- VPdS2 (P-6m2): r²SCAN formation enthalpy -0.82 eV/atom
- C11H9F2NO2 (P-1): r2SCAN+rVV10 bulk modulus B0 13 GPa
- Zn2Au2Mg2Y (R-3m): r²SCAN modulus of rigidity (G) 29.6 GPa, Young's modulus of elasticity 78.9 GPa, Poisson's ratio ν 0.33, ρ 8.03 g/cm3, bulk modulus (K) 73.0 GPa, universal anisotropy index A^U 0.37
- Ga7Ag (Fm-3m): r²SCAN V/N 17.6 Å³/atom
- V2O3(SeO3)2 (P21/c): r²SCAN stiffness coefficient c44 31.9 GPa, stiffness coefficient c55 18.6 GPa, stiffness coefficient c66 40.0 GPa, stiffness coefficient c15 -1.3 GPa, stiffness coefficient c25 2.8 GPa, stiffness coefficient c35 2.2 GPa
- Y2Zr24O51 (Pmm2): r²SCAN shortest Y–O distance 2.07 Å, shortest Zr–O distance 2.07 Å
- SnCs2Te3O12 (R-3m): r²SCAN r2SCAN band gap without spin-orbit coupling 1.60 eV
- BiEu2S4 (Pnma): r²SCAN modulus of rigidity (G) 33.4 GPa, Young's modulus of elasticity 85.2 GPa, Poisson's ratio ν 0.27, ρ 6.22 g/cm3, bulk modulus (K) 62.6 GPa, universal anisotropy index A^U 0.07